Si2CS2 in I-4m2, #119, temperature: 300 by r2SCAN+rVV10 → c-axis phonon thermal conductivity κ_ph at T = 300 K (Boltzmann transport equation, r²SCAN meta-GGA) 4.01 W m⁻¹ K⁻¹
PtSnSe (platinum tin selenide) in R3, #146, gap: HSE06, wavelength: 589, thickness: 500 by r2SCAN+rVV10 with independent particles and HSE06's gap, where absorption reaches 1 per μm (remark: by direct transitions alone, 0.31 eV above the indirect gap) → photon energy at which the absorption coefficient reaches 1 μm⁻¹ 1.20 eV
Ti3AlN (titanium aluminum nitride) in Cmcm, #63 by r2SCAN → shear modulus of elasticity 111 GPa, Young's modulus 268 GPa
Cd-In compound CdIn in P4/mmm, #123, (101) face by r2SCAN+rVV10 → surface energy γ 0.6 J/m²
Ba4CaSnNb2O12 in R-3m, #166 by r2SCAN → net magnetization 0.0 μB per atom
ordered In2Ga2Ge0.5Si0.5Te4 in P-4, #81 by r2SCAN+rVV10 → B_0 36 GPa
Ca7Ge2Bi2 in R-3m, #166 by HSE06 → calculated energy band gap 1.2 eV
PbHgS (lead mercury sulfide) in P21/m, #11, (20-1) face by r2SCAN+rVV10 → surface energy γ 0.3 J/m²
Te4S in P3221, #154, temperature: 300, bands: hse06, carriers: holes, doping: 19 by strained cells' stresses (r2SCAN+rVV10) → longitudinal modulus C_L as entered in AMSET 40 GPa
Ni13O20 in P-1 by r2SCAN+U → ΔE_f -0.9 eV atom⁻¹
ordered ZnSb1.5As0.5 in P41, #76 by r2SCAN → volumetric mass density 5.45 g/cc, E_compound − E_competing phases 28 meV/atom, cohesive energy (E_coh) 2.34 eV atom⁻¹
NF3 in P63mc by HSE06+D3 → mean atomic volume 17 A^3/atom
II-Ni4Nb2O9, gap: HSE06, wavelength: 193, period: 100, width: 30, height: 150 by r2SCAN+U with the gap of HSE06, with independent particles → 193 nm refractive index (RI) of the film 2.42, extinction coefficient κ of the film at a wavelength of 193 nm 1.15
Cu3Ti-type Cu3Sn by r2SCAN → degree of current spin polarization (negative when minority-spin dominated) 0.00 %, ħω_p (minimum over directions) 7.19 eV, free-carrier plasma frequency along the direction where it is highest 7.70 eV, product of bulk resistivity and electron mean free path 9.9 10⁻¹⁶ Ω m², ρλ figure of merit along the optimum axis 9.5 10⁻¹⁶ Ω m², ρ × λ (worst-case axis) 10.6 10⁻¹⁶ Ω m²
Nb3W in Fm-3m by r2SCAN → ΔE_f 0.0 eV atom⁻¹
ordered Bi2Zr0.75Ti1.25O7 in P1, #1 by r2SCANh (remark: without LO-TO splitting) → highest phonon wavenumber at q = 0 (without LO–TO splitting) 782 cm⁻¹
(10-11)-oriented TlPbZrNbO6 surface in R3m, #160 by r2SCAN → surface energy γ 1.0 J/m²
AuAt in F-43m, #216 by Boltzmann transport at a constant relaxation time (r2SCAN's bands fitted to HSE06's, with spin-orbit coupling) → p-type Fermi surface complexity factor N_v*K* at 10²⁰ cm⁻³ and 300 K 1.3
LiNiCr(PO4)2 in Cm, #8 by r2SCAN+U → maximum local magnetic moment 2.41 Bohr magnetons, volume magnetization μ_0M 0.00 T, energy by which FM order is favored over the best competing order -1 meV per magnetic atom
TiTa3N4 (titanium tantalum nitride) in P-6m2, #187, (10-10) face by PBEsol → surface energy γ 2.6 J/m²
Pr2CdSn4 in Pnma by r2SCAN → mean atomic volume 28 A^3/atom
Ho-Sc-Hg compound HoScHg in Pnma, #62, (201) face by r2SCAN → vacuum work function 3.3 eV
Pt-Cu-Be compound PtCu3Be4 in I4/mmm, #139, (116) face by r2SCAN → surface energy γ 1.9 J/m²
BiSbTe3 in P21/m, #11 by r2SCAN+rVV10 → calculated energy band gap 0.5 eV
gamma'-MoC in P63/mmc, #194 by r2SCAN → volumetric mass density 8.57 g/cc, E_compound − E_competing phases 231 meV/atom, cohesive energy (E_coh) 6.55 eV atom⁻¹, total density of states (TDOS) at E_F 0.67 per eV per atom [experimental value: MoC (hexagonal): density 9150 kg/m³]
ScAlN2 in Pna21 by DD-RSH-CAM → calculated energy band gap 5.0 eV
KCaCdAlS4 in Pc by r2SCAN → hydrostatic piezoelectric coefficient d_h 57.3 pC/N, maximum shear piezoelectric coefficient 71.5 pC/N, max. thickness-shear k² 36.9 %
PtTiO4 (platinum titanium oxide) in I41md, #109 by r2SCAN+U → volumetric mass density 7.92 g/cc, E_compound − E_competing phases 16 meV/atom
beta-PbO2 in P42/mnm, #136 by r2SCAN → ΔE_f -1.0 eV atom⁻¹ [experimental value: formation enthalpy -276.6 kJ/mol (β, tetragonal, 298 K)]
VTe4 (vanadium telluride) in P4/mcc, #124 by r2SCAN+rVV10 → maximum local magnetic moment 1.83 Bohr magnetons, volume magnetization μ_0M 0.00 T, energy by which FM order is favored over the best competing order -56 meV per magnetic atom
LiGaO2 (lithium gallium oxide) in Cm, #8 by r2SCAN → ΔE_f -2.2 eV atom⁻¹
Rb4Hf2(O2)F10 in Pnnm, #58 by r2SCAN+rVV10 → volumetric mass density 5.43 g/cc, E_compound − E_competing phases 28 meV/atom, cohesive energy (E_coh) 5.17 eV atom⁻¹